compound, system, theory, remark, result
N₂_ads on ruthenium (101̄1), -, rev-vdW-DF2, -, adsorption-induced change in zero-point energy 0.04 eV; net Bader charge of the adsorbate -0.92 e; adsorption-induced work function shift Δφ for a surface area of 0.93 nm² per adsorbate 0.12 eV; highest-frequency harmonic mode of the adsorbate 1144 cm⁻¹
"Al-doped Ge (Fd-3m, 8.1×10²⁰ cm⁻³, 1.85 at.% substitutional Al)", "regularly spaced neutral dopants, constrained to the pristine r2SCAN cell, no SO coupling, CBM assigned to the L point", HSE06 on r²SCAN geometries, not checked against measurements; the band edge that is followed isn't the host's outermost in this method, calculated host Eg without dopants 0.752 eV
HCN(ads) → CH(ads) + N(ads) on Si-terminated Mo₃Si(110), -, optB88-vdW//rev-vdW-DF2, not checked against measurements, reaction energy at infinite separation of the adsorbed species 0.05 eV
a-InGaZnO (In:Ga:Zn = 4:1:1), "In atom (bonded to 5 O; to 4 O without the defect; 3.70 Å from the defect) at an O vacancy holding two H (charge 0; as two H on metals; the missing O was bonded to 4 In; nearest metals In at 2.2 Å, In at 2.2 Å, In at 2.2 Å, In at 2.3 Å and In at 3.7 Å)", HSE06 on r²SCAN geometries, "such values missed their lab check, which had only other elements; a learned potential made the glass; includes a lasting rearrangement of the glass", ¹¹⁵In C_Q 230 MHz
clean monoclinic HfO₂(1̄11) slab, "surface O atom (bonded to N of the adsorbate; 2.2 Å above the adsorbate-free surface's top heavy atom) beside reacted NF3 (split into NO (with O from the slab, with no bond to the surface) and 3 × F (on Hf)), surface coverage 0.76 nm⁻²", r²SCAN ΔSCF on r²SCAN+rVV10 geometries, "its lab check passed, but had no case like this; other products may be lower; less sure, as electrons probably drifted into a level that the hole pulls down", "BE(O 1s) relative to E_vac of the surface prior to adsorption (single-line experimental calibration) 541.52 eV; XPS chemical shift of O 1s from the substrate component 6.04 eV; O 1s XPS shift due to final-state effects, measured from the substrate's own peak 0.02 eV"
low-density amorphous structure of InGaZnO₄ at 5.24 grams per cubic centimetre, "O atom (neighbours Ga at 1.89 Å (which has 3 O), Zn at 1.97 Å (4 O), In at 2.04 Å (5 O); 3.16 Å from the defect) at an O vacancy (charge +1; the missing O was bonded to 2 Ga and 1 Zn; nearest metals Zn at 1.8 Å, Ga at 1.8 Å, Ga at 2.8 Å, Ga at 3.7 Å and In at 3.9 Å)", r2SCAN, not checked against measurements; a learned potential made the glass; this form is never the stable one in HSE06, ¹⁷O isotropic hyperfine coupling constant -38.4 MHz; smallest-magnitude principal component of the oxygen-17 hyperfine interaction -26.6 MHz; ¹⁷O hyperfine tensor eigenvalue of second-largest magnitude -27.2 MHz; ¹⁷O hyperfine principal value (largest in magnitude) -61.3 MHz
addition reaction MoO₂Br₂ + BH₃ → MoH(O)(BH₂O)Br₂ in the gas phase, -, PW6B95-D3(BJ)//ωB97X-D3(BJ), not checked against measurements, molar reaction enthalpy ΔrH at T = 298 K -95.3 kJ mol⁻¹
(101) face of α-cristobalite (SiO₂) bearing 4.9 single silanol groups per square nanometer, "reaction O-H* + MoOCl4 → O-MoOCl3* + HCl, 10 Pa gas pressure, 1.63 nm² cell", transition-state theory on rev-vdW-DF2//r²SCAN+rVV10, not checked against measurements, "Ea for desorption of the gaseous product (Arrhenius, 250 °C) 0.35 eV; log10 of the desorption rate constant of the gaseous product in s⁻¹ at 250 °C 12.5"